formula & case & theory & S at carrier concentration 1e+18 cm⁻³ and T = 600 K [μV/K] & S at carrier concentration 1e+19 cm⁻³ and T = 600 K [μV/K] & S at carrier concentration 1e+20 cm⁻³ and T = 600 K [μV/K] & S at carrier concentration 1e+21 cm⁻³ and T = 600 K [μV/K] \\
\hline
α-zinc diphosphide & mobile holes (h⁺) & r2SCAN with spin–orbit coupling & 672 & 474 & 280 & 108 \\